When NaCl-type calcium telluride is calculated with DFT (PBE), the theoretical density is 4.26 g/cm^3, the signed distance to the hull of all other phases (positive above) is -871 meV/atom and the cohesive energy E$_{c}$ is 3.82 eV atom⁻¹. Experimentally, it has a density of 4.33 g/cm³ (B1) and a cohesive energy of 662 kJ/mol, or 3.43 eV per atom (heats of formation).

We ran DFT (r2SCAN) on intermetallic KAgBi (P6$_{3}$/mmc) and found that its theoretical density is 5.69 g/cm^3, its cohesive energy E$_{c}$ is 2.17 eV atom⁻¹ and its electronic density of states at the Fermi level N(E$_{F}$) is 0.55 per eV per atom.

We ran DFT (r2SCAN) on MnHfO$_{3}$ (manganese hafnium oxide) (Pnma) and found that its theoretical density is 8.02 g/cm^3, its signed distance to the hull of all other phases (positive above) is 57 meV/atom and its cohesive energy E$_{c}$ is 6.61 eV atom⁻¹.

When TiNbS$_{2}$ (titanium niobium sulfide) (P2$_{1}$/m) is calculated with DFT (r2SCAN), the theoretical density is 5.40 g/cm^3, the signed distance to the hull of all other phases (positive above) is 41 meV/atom, the cohesive energy E$_{c}$ is 5.62 eV atom⁻¹ and the electronic density of states at the Fermi level N(E$_{F}$) is 0.41 per eV per atom.

When iron oxyfluoride (Pmn2$_{1}$) is calculated with DFT (PBE), the theoretical density is 4.29 g/cm^3 and the cohesive energy E$_{c}$ is 4.58 eV atom⁻¹. Experiment gives FeOF (rutile, P42/mnm) a density of 4.56 g/cm³ (X-ray density, X-ray cell).

We ran DFT (r2SCAN) on Co$_{9}$P$_{4}$ (cobalt phosphide) (Pm$\bar{3}$m) and found that its theoretical density is 7.69 g/cm^3, its cohesive energy E$_{c}$ is 4.61 eV atom⁻¹ and its electronic density of states at the Fermi level N(E$_{F}$) is 0.406 per eV per atom.

We ran DFT (r2SCAN) on intermetallic Na$_{2}$HgGa (F$\bar{4}$3m) and found that its theoretical density is 6.09 g/cm^3, its signed distance to the hull of all other phases (positive above) is 66 meV/atom, its cohesive energy E$_{c}$ is 1.52 eV atom⁻¹ and its electronic density of states at the Fermi level N(E$_{F}$) is 0.33 per eV per atom.

When scheelite sodium pertechnetate is calculated with DFT (PBE), the theoretical density is 3.44 g/cm^3, the signed distance to the hull of all other phases (positive above) is -182 meV/atom and the cohesive energy E$_{c}$ is 5.09 eV atom⁻¹.

When intermetallic U$_{6}$Ni (I4/mcm) is calculated with DFT (PBE), the theoretical density is 18.10 g/cm^3, the signed distance to the hull of all other phases (positive above) is 44 meV/atom, the cohesive energy E$_{c}$ is 6.08 eV atom⁻¹ and the electronic density of states at the Fermi level N(E$_{F}$) is 2.64 per eV per atom. As measured, it has a density of 17.6 g/cm³.

When intermetallic CsRbPt (Pnma) is calculated with DFT (r2SCAN), the theoretical density is 6.03 g/cm^3, the signed distance to the hull of all other phases (positive above) is 70 meV/atom and the cohesive energy E$_{c}$ is 2.45 eV atom⁻¹.

When Fe$_{7}$RhH (iron rhodium hydride) (Pmm2) is calculated with DFT (r2SCAN), the theoretical density is 8.24 g/cm^3, the signed distance to the hull of all other phases (positive above) is 13 meV/atom, the cohesive energy E$_{c}$ is 4.55 eV atom⁻¹ and the electronic density of states at the Fermi level N(E$_{F}$) is 0.34 per eV per atom.

When TaCsB$_{2}$O$_{6}$ (Pmn2$_{1}$) is calculated with r2SCAN+rVV10, the theoretical density is 4.98 g/cm^3, the signed distance to the hull of all other phases (positive above) is -20 meV/atom and the cohesive energy E$_{c}$ is 6.70 eV atom⁻¹.

When CoAlH6 (R-3) is calculated with DFT (r2SCAN), the theoretical density is 2.79 g/cm^3, the signed distance to the hull of all other phases (positive above) is 201 meV/atom and the cohesive energy E$_{c}$ is 2.72 eV atom⁻¹.

When CrO(OH) (Pmn21) is calculated with DFT (PBE), the theoretical density is 4.45 g/cm^3 and the cohesive energy E$_{c}$ is 4.77 eV atom⁻¹. Measurements on CrO(OH) (bracewellite, Pnma) find a density of 4.47 g/cm³ (single crystal).

When Al$_{2}$Ca$_{5}$As$_{2}$S$_{5}$ (P3m1) is calculated with DFT (r2SCAN), the theoretical density is 2.89 g/cm^3, the signed distance to the hull of all other phases (positive above) is 45 meV/atom and the cohesive energy E$_{c}$ is 4.61 eV atom⁻¹.

We ran r2SCAN+U on Co$_{7}$O$_{8}$ (cobalt oxide) (Fm$\bar{3}$m) and found that its theoretical density is 6.07 g/cm^3 and its signed distance to the hull of all other phases (positive above) is 83 meV/atom.

We ran DFT (r2SCAN) on NiSn3S6 (C2/m) and found that its theoretical density is 4.45 g/cm^3, its signed distance to the hull of all other phases (positive above) is 49 meV/atom and its cohesive energy E$_{c}$ is 3.66 eV atom⁻¹.

We ran r2SCAN+U on MgMnGe2O6 (C2/c) and found that its theoretical density is 4.67 g/cm^3 and its signed distance to the hull of all other phases (positive above) is 16 meV/atom.

We ran DFT (r2SCAN) on Ti4H5 (P-42m) and found that its theoretical density is 4.03 g/cm^3, its signed distance to the hull of all other phases (positive above) is 10 meV/atom, its cohesive energy E$_{c}$ is 3.83 eV atom⁻¹ and its electronic density of states at the Fermi level N(E$_{F}$) is 0.51 per eV per atom.

When LiNi$_{2}$RhO$_{4}$ (lithium nickel rhodium oxide) (Cmmm) is calculated with r2SCAN+U, the theoretical density is 6.53 g/cm^3 and the signed distance to the hull of all other phases (positive above) is 7 meV/atom.

When Ba2GaNbO6 (Fm-3m) is calculated with DFT (r2SCAN), the theoretical density is 6.76 g/cm^3, the signed distance to the hull of all other phases (positive above) is -5 meV/atom and the cohesive energy E$_{c}$ is 5.98 eV atom⁻¹.

We ran DFT (PBE) on strontium peroxide (I4/mmm) and found that its theoretical density is 4.59 g/cm^3, its signed distance to the hull of all other phases (positive above) is -61 meV/atom and its cohesive energy E$_{c}$ is 4.49 eV atom⁻¹. When it is measured, the density is 4.78 g/cm³.

When MgNiO$_{2}$ (magnesium nickel oxide) (R$\bar{3}$m) is calculated with r2SCAN+U, the theoretical density is 5.18 g/cm^3 and the signed distance to the hull of all other phases (positive above) is 15 meV/atom.

We ran r2SCAN+U on Ba$_{2}$CuMoO$_{6}$ (barium copper molybdenum oxide) (I4/mmm) and found that its theoretical density is 6.57 g/cm^3.